{"compound": "amorphous In-Ga-Zn oxide (In:Ga:Zn = 10:1:1)", "system": "In atom (with a share of the trapped electrons; neighbours O at 2.15, 2.16 and 2.24 Å; nearest metal In at 2.85 Å; 2.09 Å from the defect) at an O vacancy holding one H (charge -1; as H on metal; the missing O was bonded to 3 In and 1 Zn; nearest metals In at 2.1 Å, In at 2.1 Å, Zn at 2.2 Å, In at 2.6 Å and Zn at 3.7 Å)", "method": "LAK ΔSCF on r2SCAN geometries", "remark": "not checked against measurements; a learned potential made the glass; it may ionize in a larger cell; metals trap two of the electrons, and in HSE06 such forms are almost never as stable as charge +1; without the cell's charged background, about 0.2 eV higher per unit of positive charge", "XPS chemical shift ΔEb of the In 3d level relative to its mean in the defect-free film [eV]": -0.15}